| crystal | symmetry | system | functional | lattice parameter a [angstrom] | lattice parameter c [angstrom] | density ρ [g/cm³] | average nearest-neighbor distance [angstrom] | shortest Co–neighbor distance in the first coordination shell [angstrom] | maximum distance from Co to its first-shell neighbors [angstrom] |
|---|---|---|---|---|---|---|---|---|---|
| Co3NiGeSi3 | R3 | +2% (0001) biaxial strain | PBEsol | 6.398 | 7.642 | 7.214 | 2.325 | 2.314 | 2.831 |